DFT results

r²SCAN+rVV10 run on Ru_2 cluster on the clean Ti-terminated TiN(111) surface, most stable cluster geometry obtained, surface reaction not included (remark: this method missed its lab check; the slab's magnetism may be an artefact) finished: energy per atom relative to the bulk metal = 0.33 eV, Eb/n relative to isolated gas-phase atoms (positive = bound) = 6.34 eV
DFT (PBEsol) run on Mo3/(OH + H)/Si(100)-(2×1) (one pair on each dimer, all OH on the same side of the row), putative ground state, reactive adsorption included (remark: the same calculation in r2SCAN+rVV10 missed its lab check; an atom lies within the surface; it reacts with the surface, and a lower structure may well be missing) finished: energy per atom relative to the bulk metal = 1.86 eV, Eb/n relative to isolated gas-phase atoms (positive = bound) = 5.26 eV
r²SCAN+rVV10 run on SiO2(101)-supported Rh_2 (α-cristobalite phase, 2.4 –OSiMe3 and 2.4 –OH per nm² of surface), most stable cluster geometry obtained, surface reaction not included (remark: this method missed its lab check; may include a change of the surface itself; an atom lies within the surface; rests on an intact structure that is metastable against reacting with the surface; the flat form isn't level) finished: energy per atom relative to the bulk metal = 3.59 eV, Eb/n relative to isolated gas-phase atoms (positive = bound) = 2.20 eV
rev-vdW-DF2 run on Pt_2 cluster adsorbed on a freestanding MoS2 monolayer with a top-side S vacancy concentration of 1/16, most stable cluster geometry obtained, surface reaction not included (remark: the same calculation in r2SCAN+rVV10 missed its lab check; a much lower form may have been missed; the flat form isn't level) finished: energy per atom relative to the bulk metal = 1.35 eV